Simulation summary

PET-OMat-S (machine-learned potential) predicts that a neutral Sb vacancy in BiSbTe in Pnma (24-atom cell, from the pure elements) has a formation energy of 0.87 eV.
optB86b-vdW predicts that Se-site Sb in cubic Cu3AsSe4 in No. 215 (sublattice concentration 1/16) has a density of states within about 0.4 eV of the Fermi level of 0.479 states/eV per atom.
r2SCAN+SOC predicts that Zr5TiC6 in C2/m (remark: doubtful: it includes the strain energy of another functional's geometry) has a formation energy of -1.02 eV/atom.
PET-OMat-S (machine-learned potential) gives monoclinic Co2La4SiGe3 in No. 8 a transverse speed of sound in a polycrystal of 2.064 km/s and an elastic Debye temperature of 241.8 K.
mBEEF predicts that S-site As (next to 1 Ag, 2 Cr and 1 Ti) in orthorhombic TiCrAgS4 in No. 24 (sublattice concentration 1/16) (remark: doubtful: the moment doesn't fit the electron count, so bands are partly filled on this k-mesh) has a net spin moment of the cell of 11.62 μB and a largest spin moment on one atom of 2.993 μB.
BEEF-vdW gives rhombohedral RhAg2Cl6 in No. 148 a density of states within about 0.2 eV of the Fermi level of 1.171 states/eV per atom.
DFT-HSE06 predicts that a (110)-oriented cubic ZnAu2Hf surface in No. 225 (6.9-Å-thick slab) has a work function of 4.14 eV.
r2SCAN+SOC predicts that the (100) surface of Zn2Ga2Al3 in C2/m (22.8 Å film) has a surface energy of 0.78 J/m2.
DFT-PBEsol gives hexagonal AuMn4C2As in No. 187 a density of states within about 0.4 eV of the Fermi level of 0.550 states/eV per atom, a spin polarisation near the Fermi level of -25.79 % and a largest spin moment on one atom of 2.151 μB.
rev-vdW-DF2 gives a (110)-oriented monoclinic MoTi3N2 surface in No. 12 (11.3-Å-thick slab) a work function of 3.19 eV.
DFT-PBEsol predicts that the (11-20) surface of CdZn3S4 in R3m (5.8 Å film) has an electron affinity of 3.74 eV.
DFT-HSE06 predicts that a (100)-oriented orthorhombic barium zincate surface in No. 33 (15.8-Å-thick slab) has a surface energy of 0.43 J/m2.